DFT results

According to PBE+D3, mercuric telluride (P63/mmc, No. 194) has an average vF of 2.579 10⁵ m/s.